Computed values

formula, space group, case, method, remark, result
wurtzite Al0.67Sc0.33N with Ga on 16.7% of the cation sites, -, "stress-free, one quasi-random Al24Sc16Ga8N48 cell, single domain", DFT (r2SCAN), the same calculation in r2SCAN+rVV10 missed its lab check, "piezoelectric constant d33 17.8 pm/V; piezoelectric constant d31 -6.5 pm/V; piezoelectric constant d15 -2.5 pm/V; piezoelectric constant d33,f of a clamped film (along c) 10.12 pm/V"
CH3C(CH2)CH2* + O* -> CH3C(CH)CH2* + OH* on W (110), -, -, optB88-vdW//rev-vdW-DF2, not checked against measurements, reaction energy (each species adsorbed separately) 0.79 eV
gas-phase reaction MoH2Cp2 + C6H5OH → MoH(OC6H5)Cp2 + H2, -, "second reactant: a molecular model of a phenolic hydroxyl; surface modeled: an oxidised carbon mask, or a resist", transition-state theory with Eckart tunneling on PBE0-D3(BJ)//ωB97X-D3(BJ), not checked against measurements, "log10 of the rate constant in cm³ molecule⁻¹ s⁻¹ (100 °C, high-pressure limit) -38.5; log10 of the rate constant in cm³ molecule⁻¹ s⁻¹ (200 °C, high-pressure limit) -33.6; log10 of the rate constant in cm³ molecule⁻¹ s⁻¹ (300 °C, high-pressure limit) -30.4; log10 of the rate constant in cm³ molecule⁻¹ s⁻¹ (400 °C, high-pressure limit) -28.0"
TaN, P-6m2, "free-standing 0.46 nm diameter [10-10] nanowire, 8 atoms per repeat, as Ta4N4, 300 K, current along the wire", RPBE on rescaled r2SCAN geometries, not checked against measurements; partly reconstructed from the ideal cut, ballistic conductance (Fermi level shifted by -0.2 eV) 0.0305 G₀; ballistic conductance (Fermi level shifted by -0.1 eV) 0.0007 G₀; ballistic conductance (Fermi level shifted by +0.1 eV) 0.0014 G₀; ballistic conductance (Fermi level shifted by +0.2 eV) 0.0630 G₀
monoclinic HfO2, P21/c, "interstitial C, charge +4, C1 symmetry, local vibrational mode: the 2nd highest of 4", PBEsol at r2SCAN's lattice, "its lab check passed, but had no case like this; the structure may be metastable in r2SCAN", harmonic wavenumber 1009 cm-1
amorphous In-Zn mixed oxide with a molar In-to-Zn ratio of 1:1, -, "Zn atom (bonded to 4 O; 3.26 Å from the defect) at an O vacancy (charge +2; the missing O was bonded to 1 In and 3 Zn; nearest metals Zn at 1.9 Å, In at 2.1 Å, Zn at 2.2 Å, Zn at 3.1 Å and Zn at 3.2 Å)", LAK on r2SCAN geometries, such values missed their lab check; a learned potential made the glass, quadrupole coupling C_Q of ⁶⁷Zn -22.3 MHz
adsorbed CuCl on the aluminum-terminated (001) surface of θ-phase CuAl2 already carrying 3.4 CH3CH(CH2)CH3 per square nanometer, -, lateral cell area: 1.46 nm², rev-vdW-DF2, this method missed its lab check on clean surfaces; the surface itself rearranges; an adsorbed state may be short-lived, change in adsorption energy from the clean surface (positive if weaker) 0.05 eV
PdTeI, P42/mmc, -, DFT (r2SCAN), "without dispersion, so weakly bound layers or chains may lie too far apart", lattice constant a 7.988 Å; lattice constant c 5.711 Å
bare rutile TiO2(110), -, "reaction HfCl4 → HfCl3* + Cl* (dissociative adsorption), lateral cell area of 1.15 nm²", r2SCAN+rVV10, this method missed its lab check on barriers; sensitive to the slab's thickness, activation barrier (from the adsorbed state) 0.38 eV; transition-state energy (relative to the separated reactants) -1.84 eV; reverse barrier 0.01 eV; overall barrier (largest rise from any state to a later one) 0.38 eV
a-InGaZnO4, -, "In atom (bonded to 5 O; 3.88 Å from the defect) at an O vacancy (charge 0; the missing O was bonded to 1 Ga and 3 Zn; nearest metals Zn at 1.7 Å, Zn at 1.8 Å, Ga at 1.8 Å, Zn at 2.6 Å and In at 3.4 Å)", LAK on r2SCAN geometries, "such values missed their lab check, which had only other elements; a learned potential made the glass", quadrupole coupling C_Q of ¹¹⁵In 254 MHz
MoAl5, "R-3c, no. 167", "vacancies created by randomly removing Al atoms, c = 6.2/100 per lattice site, or 8% relative to Al sites only, static ions, directional average", r2SCAN + Kubo-Greenwood on PBEsol geometries, not checked against measurements; many defects may have changed form on relaxing, residual resistivity 119 μΩ cm; residual resistivity per defect concentration 19 μΩ cm per % of sites
the aqueous equilibrium [Mg(H2O)6]²⁺ + HO2⁻ ⇌ [Mg(HO2)(H2O)5]⁺ + H2O, -, "ligand, in any protonation state: peroxide", LC-ωPBE-D3(BJ)/SMD//B3LYP-D4 with no outer waters, the same calculation in ωB97M-V/SMD missed its lab check; the method's mean absolute error on like measurements is 8.8 log units, log10 of the binding constant at 25 °C 6.8
amorphous SiO2 with 4.1 OH per 100 Å² of surface, -, "reaction [C7H18NO2Si]* + Ru(tmm)(CO)3 → [C7H18NO2Si]Ru(tmm)(CO)2* + CO (Ru(tmm)(CO)3 = tricarbonyl(trimethylenemethane)ruthenium) at a full inhibitor layer of (3-aminopropyl)triethoxysilane (bound by APTES + H* → SiC7H18NO2* + C2H6O; 1.4 per nm²), less one molecule per cell,, in-plane cell area 1.45 nm², pressure of the gas 10 Pa", transition-state theory on optB88-vdW//r2SCAN+rVV10, not checked against measurements; an unconfirmed saddle; one patch of a glass that a learned potential made; the slab has a lower form; with estimated vibrations, "log10 of the net rate per site in s⁻¹, ignoring competing reactions (150 °C) -17.6; log10 of the net rate per site in s⁻¹, ignoring competing reactions (250 °C) -14.6; log10 of the net rate per site in s⁻¹, ignoring competing reactions (350 °C) -12.5"
"monoclinic (P21/c) Hf0.5Zr0.5O2 with La on 6.25% of the cation sites, Y on 6.25% of the cation sites and compensating vacancies on 3.12% of the O sites", -, "stress-free, one quasi-random Hf14Zr14La2Y2O62 cell", DFT (r2SCAN), not checked against measurements, energy relative to the polar Pca21 phase -20.2 meV per formula unit
aqueous cleavage of the Si-N bond of Si(OH)3-NHSiH3 (a cluster model of silicon nitride) by water (helped by NH4⁺), -, "with 3 extra explicit water molecules and 1 M etchant, via an associative route", PBE0-D3(BJ)/SMD//B3LYP-D4, this method missed its lab check, Gibbs energy of the product complex relative to the separated reactants (25 °C) -12.9 kJ/mol
gas-phase reaction Bi(NEtMe)3 → Bi(NEtMe)2 + NEtMe, -, -, ωB97M-V//PBE0-D3(BJ), not checked against measurements, bond dissociation enthalpy at 298 K 186.6 kJ/mol; Gibbs energy of reaction at 298 K and 1 bar 125 kJ/mol; Gibbs energy of reaction at 500 K and 1 bar 82 kJ/mol; Gibbs energy of reaction at 700 K and 1 bar 40 kJ/mol
diamond cubic elemental silicon, "Fd-3m, no. 227", "O(i)–Pt(Si) complex, charge -1, spin 1/2, about Cs symmetry, nucleus: Si with 4 Si at 2.36 to 2.37 Å, 5.92 Å from the atom with the most spin, mean of 2 alike", r2SCAN on HSE06 geometries, "sensitive to the k-mesh; rough, as it's sensitive to the k-mesh; the isotropic part lacks core polarization", isotropic ²⁹Si hyperfine coupling a -37.9 MHz; axial ²⁹Si hyperfine coupling b (A∥ = a + 2b) -4.22 MHz
decomposition of adsorbed CNC(CH2)NC to adsorbed CNCNC and adsorbed CH2 on the Ni(111) surface, -, -, harmonic transition-state theory on RPBE//rev-vdW-DF2, -, "log10 of the forward rate constant in s⁻¹ (200 °C) -12.4; log10 of the forward rate constant in s⁻¹ (300 °C) -8.0; log10 of the forward rate constant in s⁻¹ (400 °C) -5.0; log10 of the backward rate constant in s⁻¹ (300 °C, per site at unit coverages) 9.2"
reaction Rh(C2H4)2(Cp)* → Rh(C2H4)(Cp)* + C2H4* on Rh(111) precovered with 5.1 H per nm², -, lateral cell area: 1.57 nm², optB88-vdW//rev-vdW-DF2, "the same calculation in rev-vdW-DF2 missed its lab check on clean surfaces' barriers; a lower path, on which other bonds change too, may exist; only an estimate, as no saddle converged", "activation barrier from the adsorbed reactant 1.05 eV; energy of the transition state less that on the clean surface, both relative to the gas -0.39 eV"
reaction Mo((CH3)3CN)2(N(CH3)2)2* → Mo((CH3)3CN)2(N(CH3)2)* + N(CH3)2* on Mo(110) precovered with 4.6 H per nm², -, lateral cell area: 1.75 nm², rev-vdW-DF2, this method missed its lab check on clean surfaces' barriers, "activation barrier from the adsorbed reactant 0.69 eV; energy of the transition state relative to the gas-phase reactant -3.91 eV; energy of the transition state less that on the clean surface, both relative to the gas 0.05 eV"
ordered Hf0.5Zr0.5O2, "Pc, no. 7", "Al(Hf) defect, polar orthorhombic phase, Hf and Zr in alternate (001) planes, charge +1, spin 1, about C1 symmetry, nucleus: O with 1 Al at 1.88 Å and 2 Zr at 2.06 to 2.22 Å, 2.61 Å from the atom with the most spin", PBEsol on HSE06 geometries, "a lower, rearranged state exists", isotropic ¹⁷O hyperfine coupling a -3.70 MHz; axial ¹⁷O hyperfine coupling b (A∥ = a + 2b) -7.44 MHz; net spin on the atom (in its Voronoi cell) 0.103 electrons
gaseous TaOI2, -, name: diiodooxotantalum, ωB97X-D3(BJ), -, Hirshfeld charge on the Ta atom 0.54 e; Hirshfeld charge on the O atom -0.36 e; Hirshfeld charge on each I atom -0.09 e; Hirshfeld spin population on the Ta atom 0.98; Hirshfeld spin population on the O atom -0.01; Hirshfeld spin population on each I atom 0.01
"initially bare Si0.5Ge0.5(100), with buckled dimers (p(2×2)), after adsorbing 13.1 F per nm²", -, "removal of one surface atom as GeF(g), A = 1.23 nm² per surface cell", r2SCAN+rVV10, "not checked against measurements; a rebuilt layer, which a real surface needn't reach; an upper bound; one random arrangement of the alloy", "removal energy (at the easiest site found, with any ligands taken from the surface) 3.80 eV"
a-In–Ga–Zn–O with cation ratio In:Ga:Zn = 1:3:2, -, "O atom (bonded to 1 In, 1 Ga and 1 Zn; 3.21 Å from the defect) at interstitial H (charge -1; as H on metal; nearest metals In at 1.7 Å, Zn at 1.9 Å, Ga at 2.3 Å, Ga at 2.9 Å and In at 3.3 Å)", DFT (r2SCAN), "not checked against measurements; a learned potential made the glass; usually not the lowest form at this charge; without the cell's charged background, about 0.2 eV higher per unit of positive charge; with the core hole its sign may differ", initial-state O 1s binding-energy shift (relative to its element's mean in the defect-free film) -0.08 eV; initial-state O 1s binding-energy shift (relative to the same atom without the defect) 0.08 eV